{"compound": "CoFeVZn", "space_group": "F-43m", "method": "r2SCAN + SOC", "orbital contribution to the Fe magnetic moment with spins oriented along the c axis [μB]": 0.047, "orbital moment of Fe for a-axis magnetisation [μB]": 0.044}
{"compound": "La₂N", "space_group": "P-3m1", "method": "r2SCAN+rVV10", "EFG tensor eigenvalue V_zz for La [×10²¹ V/m²]": -7.16, "electric field gradient asymmetry η at the lanthanum nucleus": 0.02, "La quadrupolar coupling magnitude [MHz]": 35.7, "highest La NQR frequency [MHz]": 7.64, "EFG tensor eigenvalue V_zz for N [×10²¹ V/m²]": 0.25, "electric field gradient asymmetry η at the nitrogen nucleus": 0.94}
{"compound": "Ca₂LaNbO₆", "space_group": "R3", "system": "W_Nb", "method": "r2SCAN with HSE06 band edges", "zero-phonon line (ZPL) for hole capture at q = 0 [eV]": 4.14, "relaxation energy for hole capture in charge state 0 [eV]": 1.04, "average vibrational quantum for hole capture by a center of charge 0 [meV]": 79, "lower-bound Huang-Rhys factor for capture of a hole by the defect with charge 0": 13.1, "classical barrier for nonradiative hole capture in charge state 0 [eV]": 2.32, "peak emission energy E_em for hole capture at charge 0 (if radiative) [eV]": 3.11}
{"compound": "In₂IrPt₂Sc₅", "space_group": "P4/mbm", "system": "193Ir Mössbauer resonance", "method": "r²SCAN", "Ir quadrupole splitting [mm/s]": 1.32, "EFG tensor eigenvalue V_zz for Ir [×10²¹ V/m²]": 8.58, "electric field gradient asymmetry η at the iridium nucleus": 0.00}
{"compound": "BaSrNiO4", "space_group": "I4mm", "method": "r²SCAN", "Curie temperature [K]": 332}
{"compound": "C₁₀H₄F₂", "space_group": "P2₁/c", "method": "r2SCAN+rVV10", "average H Bader charge [e]": 0.15}
{"compound": "skutterudite As₃Co", "space_group": "Im-3", "system": "r²SCAN-relaxed geometry", "method": "G0W0@r2SCAN, plus r2SCAN's shift by spin-orbit coupling", "theoretical band gap [eV]": 0.33, "measured": "band gap 0.25 eV (skutterudite, approximate)"}
{"compound": "thenardite (Na2SO4)", "space_group": "Fddd", "system": "at 300 K", "method": "r²SCAN", "a-axis lattice thermal conductivity [W/(m·K)]": 1.8, "κ_ph ∥ b [W/(m·K)]": 2.0, "c-axis lattice thermal conductivity [W/(m·K)]": 2.6}
{"compound": "AuSn3Se4", "space_group": "I4/mmm", "system": "197Au Mössbauer spectrum", "method": "r2SCAN+rVV10", "Au quadrupole splitting [mm/s]": -0.08}
{"compound": "H₇K₂O₉P₃", "space_group": "P-1", "system": "holes", "method": "r2SCAN + SOC", "remark": "The holes are so heavy that they may hop rather than move in bands, which the calculation assumes", "maximum power factor divided by relaxation time at 900 K [×10¹⁰ W/(m K² s)]": 4.2}
{"compound": "Ag₄O₈Pd₃Zn", "space_group": "C2/m", "method": "r²SCAN", "elastic stiffness constant C44 [GPa]": 11.3, "elastic stiffness constant C15 [GPa]": 3.5, "elastic stiffness constant C25 [GPa]": 3.4, "elastic stiffness constant C35 [GPa]": 8.0}
{"compound": "AuCu₅Zn₆", "space_group": "Cmmm", "method": "r²SCAN", "EFG tensor eigenvalue V_zz for Au [×10²¹ V/m²]": 4.85, "electric field gradient asymmetry η at the gold nucleus": 0.47, "Au quadrupolar coupling magnitude [MHz]": 64.2, "highest Au NQR frequency [MHz]": 33.3}
{"compound": "Mn₂PdZr₃", "space_group": "P4/mmm", "method": "r²SCAN", "Curie temperature [K]": 1040, "T_MF [K]": 1360, "asymptotic Curie temperature [K]": 1360, "bandwidth of spin-wave excitations [meV]": 443, "spin wave stiffness D [meV Å²]": 944, "micromagnetic exchange stiffness [pJ/m]": 15}
{"compound": "FFeO₄S", "space_group": "C2/c", "system": "T = 300 K", "method": "r2SCAN+U", "κ_ph [W/(m·K)]": 5.0, "κ_lat without phonon-isotope scattering [W/(m·K)]": 5.0, "lattice thermal conductivity of a polycrystal with 100 nm grains [W/(m·K)]": 3.8, "lattice thermal diffusivity α_L [mm²/s]": 2.1, "anharmonic phonon line width in % of frequency (heat-capacity-weighted average)": 2.2}
{"compound": "LaSb3O9", "space_group": "Cmcm", "system": "La vacancy", "method": "r2SCAN with HSE06 band edges", "zero-phonon line (ZPL) for electron capture at q = -2 [eV]": 1.99, "relaxation energy for electron capture in charge state -2 [eV]": 1.19, "mean phonon energy ħω for electron capture at q = -2 [meV]": 65, "lower bound on the electron–phonon coupling strength (Huang–Rhys S) for electron capture at defect charge -2": 18.2, "classical energy barrier to non-radiative electron capture by the defect in charge state -2 [eV]": 0.13, "PL peak position for radiative electron capture by the -2 charge state [eV]": 0.80}
{"compound": "IrKO₆Te", "space_group": "Imma", "method": "r²SCAN", "remark": "With all its spins parallel, the crystal lies 54 meV per spin above this order in r2SCAN, which is far more than in the model. So its spins don't follow the model, and none of these values can be relied on", "Néel point [K]": 41, "T_MF [K]": 91, "asymptotic Curie temperature [K]": -77, "bandwidth of spin-wave excitations [meV]": 45, "maximum spin wave speed c_max [km s⁻¹]": 26, "spin-wave velocity along the slowest direction [km s⁻¹]": 3.3}